Computed values

At the r²SCAN+D4 level, GaInSSe (Cm) ((001) biaxial strain, ε = -1.5%) shows a computed E_g^dir of 2.071 eV.
Experiment gives unstrained O2Sn (P42/mnm) a band gap of 3.6 eV (bulk). According to hybrid DFT (HSE06), cubic O2Sn (Pa-3) ([110], [001] shear strain component = +2.25%) has a computed E_g^dir of 2.721 eV, an E(ε) − E(0) of 2.183 meV per atom and a shear stress σ_s of 2.832 GPa.
Measurements on unstrained LiNbO3 (R3c) find a smallest direct gap of 4.0 eV (single crystal, 298 K, direct transition). At the hybrid DFT (HSE06) level, trigonal LiNbO3 (+2.4% strain along [0001], no Poisson relaxation) shows a computed E_g^dir of 5.080 eV.
According to HSE03, GeHfO8Si2 (Cmmm) has a computed E_g^dir of 4.818 eV.